Q: What does r²SCAN give for a (103)-oriented BaIn4 surface (space group I4/mmm, no. 139)?
A: The surface formation energy is 0.6 J m⁻².

Q: What does r²SCAN give for the (321) surface of Ta3Sb (space group Pm-3n)?
A: The surface formation energy is 2.1 J m⁻².

Q: What does r²SCAN give for a (111)-oriented Ag2HgGeTeS3 surface (space group Cm, no. 8)?
A: The surface formation energy is 0.3 J m⁻².

Task: estimate the r²SCAN result for a (20-21)-oriented hexagonal Mn3Ga surface.
Answer: surface formation energy 1.5 J m⁻²

Q: What does r²SCAN give for a (001)-oriented K2Na2NbW3O12 surface (space group Pmm2, no. 25)?
A: The surface formation energy is 1.0 J m⁻².

Q: What does r²SCAN give for a (100)-oriented Zr3Si2 surface (space group P4/mbm, no. 127)?
A: The surface formation energy is 2.2 J m⁻².

Q: What does r²SCAN give for a (0001)-oriented Sc3V2Si3 surface (space group P6_3/mcm, no. 193)?
A: The surface formation energy is 1.7 J m⁻².

Task: estimate the r²SCAN result for a (1-10)-oriented Ag16InGa15Se24S8 surface (space group P1, no. 1).
Answer: surface formation energy 0.4 J m⁻²

Q: What does r²SCAN give for the (211) surface of Cu2MgO4 (space group I41/a)?
A: The surface formation energy is 1.4 J m⁻².

Task: estimate the r2SCAN+rVV10 result for a (201)-oriented Ta6Mo surface (space group C2/m, no. 12).
Answer: surface formation energy 3.1 J m⁻²

Task: estimate the r²SCAN result for the (123) surface of Au2GaBO4 (space group I-4).
Answer: surface formation energy 0.2 J m⁻²

Task: estimate the r²SCAN result for a (101)-oriented CaMg8Be7Te16 surface (space group I-4, no. 82).
Answer: surface formation energy 0.5 J m⁻²

Task: estimate the GGA-PBEsol result for the (100) surface of Ta2VO6 (space group P42/mnm).
Answer: surface formation energy 1.3 J m⁻²

Task: estimate the r²SCAN result for the (114) surface of Mn5Ga2Al (space group I4/mmm).
Answer: surface formation energy 1.4 J m⁻²

Q: What does r²SCAN give for a (111)-oriented NiIr3Ge4 surface (space group Pm, no. 6) (spin-restricted)?
A: The surface formation energy is 1.7 J m⁻².

Task: estimate the GGA-PBEsol result for a (001)-oriented ZrPdSi surface (space group Pnma, no. 62).
Answer: surface formation energy 2.3 J m⁻²

Q: What does r²SCAN give for a (100)-oriented CaLaGa3OS6 surface (space group Cmm2, no. 35)?
A: The surface formation energy is 0.7 J m⁻².

Task: estimate the r²SCAN result for the (010) surface of Na4CuTeO6 (space group C2/c).
Answer: surface formation energy 0.8 J m⁻²

Task: estimate the r²SCAN result for a (001)-oriented MoB surface (space group I4_1/amd, no. 141).
Answer: surface formation energy 2.9 J m⁻²

Task: estimate the r²SCAN result for a (012)-oriented CaLaAuSi3 surface (space group Fmmm, no. 69).
Answer: surface formation energy 1.0 J m⁻²

Task: estimate the r2SCAN+rVV10 result for the (100) surface of Ag2CdSnTe4 (space group I-4) (remark: perhaps lowered by a distortion).
Answer: surface formation energy 0.5 J m⁻²

Q: What does r²SCAN give for a (01-12)-oriented Ra3In4O9 surface (space group R-3m, no. 166)?
A: The surface formation energy is 0.8 J m⁻².

Task: estimate the r2SCAN+rVV10 result for the (321) surface of La4Sb3 (space group I-43d).
Answer: surface formation energy 1.0 J m⁻²

Task: estimate the r2SCAN+rVV10 result for the (210) surface of CsAgZrTe3 (space group P21/m).
Answer: surface formation energy 0.4 J m⁻²